Simulation summary

HSE06+SOC run on SiGe (12.5% Ge)/SiGe (21.875% Ge) heterostructure grown on Si0.25Ge0.75(001) finished: electron barrier from the first layer into the second = 0.0833 eV, hole barrier from the first layer into the second = -0.0404 eV, calculated first layer's gap = 0.662 eV, calculated second layer's gap = 0.705 eV
HSE06+SOC run on SiGe (46.875% Ge)/SiGe (25% Ge) heterostructure grown on Si0.25Ge0.75(001) finished: electron barrier from the first layer into the second = -0.205 eV, hole barrier from the first layer into the second = 0.102 eV, calculated first layer's gap = 0.807 eV, calculated second layer's gap = 0.704 eV
HSE06+SOC run on InAs/In0.25Al0.75As0.25Sb0.75 heterostructure grown on InAs(001) finished: electron barrier from the first layer into the second = 1.39 eV, hole barrier from the first layer into the second = -0.234 eV, calculated first layer's gap = 0.300 eV, calculated second layer's gap = 1.46 eV
HSE06+SOC run on InGaSb (31.25% In)/InAlSb (37.5% In) heterostructure grown on GaSb(001) finished: electron barrier from the first layer into the second = 0.566 eV, hole barrier from the first layer into the second = 0.262 eV, calculated first layer's gap = 0.351 eV, calculated second layer's gap = 1.18 eV
HSE06+SOC run on CdSe/ZnSe0.375Te0.625 on ZnTe(001) finished: electron barrier from the first layer into the second = 0.943 eV, hole barrier from the first layer into the second = -0.587 eV, calculated first layer's gap = 1.38 eV, calculated second layer's gap = 1.74 eV
HSE06+SOC run on SiGe (62.5% Ge)/SiGe (25% Ge) heterostructure grown on Si0.25Ge0.75(001) finished: electron barrier from the first layer into the second = -0.361 eV, hole barrier from the first layer into the second = 0.195 eV, calculated first layer's gap = 0.869 eV, calculated second layer's gap = 0.704 eV
HSE06+SOC run on Si0.5Ge0.5/Si0.90625Ge0.09375 on Si0.5Ge0.5(001) finished: electron barrier from the first layer into the second = -0.368 eV, hole barrier from the first layer into the second = 0.219 eV, calculated first layer's gap = 0.968 eV, calculated second layer's gap = 0.819 eV
a dielectric-dependent hybrid+SOC run on BaZr0.5Ti0.5O3/BaZrO3 heterostructure grown on BaZrO3(001) (remark: this method failed a lab check: barrier for electrons) finished: electron barrier from the first layer into the second = 0.885 eV
HSE06+SOC run on AlAs/Ge heterostructure grown on GaAs(110) (remark: this method failed a lab check: barrier for electrons) finished: electron barrier from the first layer into the second = 0.000331 eV [measured: the interface of Ge with AlAs: conduction band offset = 0.67 eV (AlAs's edge is the higher, average over several interfaces, amorphous or crystalline Ge, photoemission)]
HSE06+SOC run on GaAsSb (18.75% Sb)/AlGaAs (6.25% Al) heterostructure grown on GaAs(001) finished: electron barrier from the first layer into the second = 0.0445 eV, hole barrier from the first layer into the second = 0.340 eV, calculated first layer's gap = 0.989 eV, calculated second layer's gap = 1.37 eV
HSE06+SOC run on GeSn (12.5% Sn)/Si heterostructure grown on Ge(001) finished: electron barrier from the first layer into the second = -0.691 eV, hole barrier from the first layer into the second = 0.777 eV, calculated second layer's gap = 0.469 eV
a dielectric-dependent hybrid+SOC run on SrZrO3/Sr0.5Pb0.5HfO3 heterostructure grown on SrZrO3(001) (remark: this method failed a lab check: barrier for electrons) finished: electron barrier from the first layer into the second = -0.431 eV